DFT results

Within DFT-r2SCAN, tetragonal (P42/nmc) Hf0.5Zr0.5O2 co-doped with Y on 3.12% and Sc on 3.12% of the cation sites, with compensating vacancies on 1.56% of the O sites (σ = 0, single SQS configuration, Hf15Zr15YScO63) (remark: the same calculation in r2SCAN+rVV10 missed its lab check; the tetragonal cell is distorted, and is tetragonal only on average) is found to have an average low-frequency dielectric constant at constant strain of 36.3, a lowest principal low-frequency permittivity at constant strain, electronic plus ionic of 19.8, an intermediate principal value of the clamped static dielectric tensor of 38.5 and a largest principal low-frequency dielectric constant, clamped (fixed strain) of 50.6.
Ge incorporated on the N sublattice (Ge_N) in GaN (M_tot = 2 μ_B at q = +3, M_tot = 3 μ_B at q = +2) was studied in DFT-HSE06 (remark: one charge is never the lowest (negative U); the same atoms are lower as another defect; the spin is unsure), where its charge-state transition level (3+/2+) referenced to the VBM equals 0.24 eV and its charge-state transition level (3+/2+) under the CBM equals 2.97 eV.
A Zn atom (neighbours O at 1.81, 1.85 and 1.97 Å; nearest metal Ga at 2.89 Å; 2.44 Å from the defect) at an O vacancy (charge +2; the missing O was bonded to 2 In and 2 Zn; nearest metals In at 2.4 Å, Zn at 2.4 Å, Zn at 2.5 Å, In at 2.7 Å and Ga at 3.4 Å) in amorphous InGaZnO4 of low density (5.24 g/cm³) was studied in LAK on r2SCAN geometries (remark: such values missed their lab check; a learned potential made the glass), where its QCC C_Q for Zn-67 equals 55.4 MHz and its quadrupolar asymmetry equals 0.67.
Within HSE06-D3(BJ)//r2SCAN+rVV10, the reaction Mg(C5H5)2(g) + H* → MgC5H5* + C5H6(g) (exchange with a surface group; the molecule's C atom bonds to the surface group's H atom, and the rest of the molecule stays on the surface) at a surface N atom on H-passivated Al0.25Ga0.75N(000-1) (three out of four top-layer atoms carry H, 1.04 nm² simulation cell) (remark: not checked against measurements; includes a rearrangement after desorption; one random arrangement of the alloy) is found to have a product desorption energy of -0.33 eV.
The reaction O-H* + CoCp2 → O-Co(C5H5)* + CpH (CoCp2 = bis(cyclopentadienyl)cobalt) at a full inhibitor layer of acetic acid (bound by AcOH + OH* → C2H3O2* + H2O; 3.4 per nm²), less one molecule per cell, on amorphous SiO2 with 4.1×10¹⁴ OH/cm² (A = 1.45 nm² per cell) was studied in r2SCAN+rVV10 (remark: not checked against measurements; one patch of a glass that a learned potential made; the slab has a lower form), where its ΔE_TS (vs. separated reactants) equals 1.01 eV, its activation barrier from the adsorbed state equals 1.62 eV, its increase in TS energy caused by the inhibitor, relative to the uninhibited surface, each at its best site equals 0.99 eV and its final-state energy with products adsorbed, relative to reactants at infinite separation equals 0.03 eV.
the Σ35 (513)[11-2] symmetric tilt grain boundary in fcc Ir was studied in DFT-r2SCAN, where its minimum Ir–Ir separation equals 2.55 Å.
A hydroxyl's H at an O vacancy holding two H (charge +2) in amorphous In-Zn oxide (In:Zn = 1:1) was studied in DFT-r2SCAN (remark: such values missed their lab check, which had only other elements; a learned potential made the glass; some sites aren't minima in HSE06), where its mean magnitude of the ²H quadrupolar coupling constant C_Q over 4 sites equals 0.225 MHz, its minimum magnitude of the ²H quadrupolar coupling constant C_Q over 4 sites equals 0.166 MHz, its unsigned quadrupolar coupling C_Q of the ²H nucleus, greatest value among 4 sites equals 0.264 MHz and its standard deviation (1σ) of the magnitude of the ²H quadrupolar coupling constant C_Q over 4 sites equals 0.043 MHz.
oxygen vacancy near the a-Al2O3/a-InGa3Zn2O8 interface (0.3 Å into the a-InGa3Zn2O8 from interface 1) was studied in HISS (remark: one site in one model; the glass itself may hold the carrier; includes a wider rearrangement of the stack; a lower structure may be missing; the same calculation in HSE06 missed its lab check), where its Fermi level above the amorphous InGa3Zn2O8 VBM at which charge states +2 and 0 have equal formation energy equals 3.56 eV.
MoIr3 [P63/mmc] was studied in DFT-PBEsol (remark: not checked against measurements), where its spin-summed Fermi surface area equals 33.6 Å⁻², its mean Fermi velocity v_F equals 5.67 ×10⁵ m/s and its DOS at E_F equals 0.577 states/(eV atom).
Bis(cyclopentadienyl)ruthenium adsorbed on bare Cu(111) surface (A = 0.88 nm² per cell) was studied in r2SCAN+rVV10, where its energy change on adsorption of the intact molecule (negative if bound) equals -0.81 eV.
The As–vacancy complex (As_Si–V_C) in 4H-SiC (4H polytype, charge -1, on the C site with 4 Si at 1.89 Å and the Si site with 4 C at 1.89 to 1.90 Å, atom: As with 3 C at 1.99 to 2.00 Å, part of the defect) was studied in HSE06 ΔSCF on r2SCAN geometries (remark: such values missed their lab check), where its As 3d core-level binding energy shift relative to substitutional As on the Si site in charge state +1 equals -2.18 eV.
polar orthorhombic (Pca21) Hf0.75Zr0.25O2 with La on 12.5% of the cation sites and compensating vacancies on 3.12% of the O sites (at zero stress, single quasirandom Hf21Zr7La4O62 supercell without domain walls, tensor axes: 1 long axis, 3 along P (P = 0 in fluorite)) was studied in DFT-r2SCAN (remark: not checked against measurements; functionals disagree widely), where its e33 equals 0.80 C/m².